Crystal; Space group; Functional; Remark; Magnetic moment per atom [Bohr magnetons per atom]
Li4Ag3Se; Cmcm; DFT (r2SCAN); -; 0.00
LiZnGa; P63/mmc; DFT (r2SCAN); -; 0.00
CrGeAsO6; P42nm; r²SCAN+U; -; 0.00
LiMg6B2; P3m1; DFT (PBEsol); -; 0.00
TaIrSn; F-43m; hybrid DFT (HSE06); -; 0.00
pyrite-type CdSe2; -; r²SCAN+rVV10; -; 0.00
NiNb8PTe8; C2/m; r²SCAN+rVV10; the magnetic order is undecided; 0.08
anti-ThCr2Si2-type Gd2BiO2; -; DFT (r2SCAN); -; 0.00
AgZn3AuO5; Cm; hybrid DFT (HSE06); -; 0.00
Fe2O(PO4); C2/c; r²SCAN+U; -; 0.00
KSnAsTe; P4/mbm; r²SCAN+rVV10; -; 0.00
La2BiFe3O9; P3c1; r²SCAN+U; -; 0.00
YIrSe3; Pnma; HSE06+D3; -; 0.00
CaCuGe3; P2/m; DFT (r2SCAN); -; 0.00
Ta9VO25; I-4; hybrid DFT (HSE06); -; 0.00
HfNiSi; P-62m; DFT (r2SCAN); -; 0.00